SevenNet-l3i5 (machine-learned potential) gives RuPtO4 (Cmmm) (+0.5% uniaxial strain along [010]) a volume per atom of 11.2 A^3/atom.
Stillinger-Weber (force field) gives Hg3Zn2Se2Te3 (R3m) (under uniaxial strain of -2.4% in the [11-20] direction) a volume per atom of 28.8 A^3/atom.